HSE06 hybrid DFT gives K2CN2 in C2/m a computed band gap of 4.61 eV.

r2SCAN meta-GGA gives NbMnGa2 in P4/mmm a computed band gap of 0.00 eV.

HSE06 hybrid DFT predicts that CsPaP₂ in R-3m has a computed band gap of 1.98 eV.

r2SCAN meta-GGA predicts that Sr₉In₄ in I4/m has an avg. Bader charge (Sr) of 1.15 e and an avg. Bader charge (In) of -2.49 e.

r²SCAN+U+rVV10 predicts that Rb₂NaTiCl₆ in Immm has a total magnetic moment per atom of 0.10 μ_B/atom.

r²SCAN+rVV10 predicts that C₂H₇B₇ClIP₂ in P2₁/c has a mean atoms-in-molecules (AIM) basin volume for C of 13.0 Å³, a mean atoms-in-molecules (AIM) basin volume for H of 9.4 Å³, a mean atoms-in-molecules (AIM) basin volume for B of 5.6 Å³, a mean atoms-in-molecules (AIM) basin volume for P of 24.1 Å³, a mean atoms-in-molecules (AIM) basin volume for I of 46.8 Å³ and a mean atoms-in-molecules (AIM) basin volume for Cl of 32.5 Å³.

r2SCAN meta-GGA gives Ca₂MgPd₃Ge₄ in P-4m2 a dip position in the reflection spectrum of 420 nm and a reflectance R(λ_dip) of 26 %.

r2SCAN meta-GGA gives MnCuAu₆ in C2/m a mean atoms-in-molecules (AIM) basin volume for Mn of 11.0 Å³, a mean atoms-in-molecules (AIM) basin volume for Cu of 11.6 Å³ and a mean atoms-in-molecules (AIM) basin volume for Au of 18.3 Å³.